DFT results

With r2SCAN, we obtain for Cu3(AsF6)F6 (No. 229) a stiffness coefficient c11 of 184 GPa, a stiffness coefficient c12 of 43.8 GPa and a stiffness coefficient c44 of 19.7 GPa. With r2SCAN+rVV10, we obtain for 2H-lanthanum dibromide a stiffness coefficient c11 of 53.2 GPa, a stiffness coefficient c12 of 17.7 GPa, a stiffness coefficient c13 of 9.0 GPa, a stiffness coefficient c33 of 26.1 GPa and a stiffness coefficient c44 of 7.5 GPa. Calculations on Pd6AgAu (No. 12) with r2SCAN yield a stiffness coefficient c44 of 73.6 GPa, a stiffness coefficient c55 of 42.3 GPa, a stiffness coefficient c66 of 72.1 GPa, a stiffness coefficient c15 of -20.5 GPa, a stiffness coefficient c25 of -1.6 GPa and a stiffness coefficient c35 of 24.4 GPa. Calculations on CaFeZnP (No. 129) with r2SCAN yield a stiffness coefficient c11 of 106 GPa, a stiffness coefficient c12 of 35.5 GPa, a stiffness coefficient c13 of 35.4 GPa, a stiffness coefficient c33 of 83.4 GPa, a stiffness coefficient c44 of 11.8 GPa and a stiffness coefficient c66 of 48.9 GPa.